First-principles data

According to GGA-PBE, CrCsLiO4 [F-43m, cubic] (-1.5% biaxial strain parallel to (111)) has an energy relative to the unstrained structure of 1.870 meV atom⁻¹ and a direction-averaged in-plane stress σ_ip (positive for tension) of -1.007 GPa.